Computed values

At the DFT-PBEsol level, the band of the rock of CH3 bonded to C (mixed with the rock of CH2 bonded to C and O; the highest in wavenumber of 3 such; one mode per cell) at the reacting site after the step O-H* + SiMe3(OEt) → O-SiMe2(OEt)* + CH4 on amorphous SiO2 with 4.1 OH per nm² (1.5 nm² cell) (remark: not checked against measurements; one small patch, and a learned potential made the glass; the product may have lower forms) shows an out-of-plane IR intensity per cell of 17 km/mol.
According to r²SCAN+rVV10, the band of the antisymmetric C-H stretch of CH3 bonded to O (4 modes per cell) at the reacting site after the step N-H* + Si(nPr)(OMe)3 → N-Si(nPr)(OMe)2* + MeOH on β-Si3N4(0001) covered with NH2 (6.0 nm⁻²) and NH (6.0 nm⁻²) (1.5 nm² cell) (remark: not checked against measurements; the product may have lower forms) has an out-of-plane IR intensity per cell of 18 km/mol.
At the rev-vdW-DF2 level, the band of the Si-H stretch of SiH bonded to two Cl and Si (one mode per cell) at the reacting site after the step SiH2Cl2(g) → SiHCl2* + H* (at two bonded surface atoms (bare Si and bare Si)) on Si(110) surface with all other sites capped by H (1.3 nm² cell) (remark: not checked against measurements; the product may have lower forms) shows an out-of-plane IR intensity per cell of 0.1 km/mol.